With PBEsol, we obtain for a Hf<sub>3</sub>N(11-20) slab (No. 182) (5.5 Å thick) a DOS within ~0.2 eV of E<sub>F</sub> of 1.059 states/eV per atom.
Calculations on Cu<sub>2</sub>Ag<sub>3</sub> (No. 129) with EAM (force field) yield a volume of 15.3 Å^3/atom.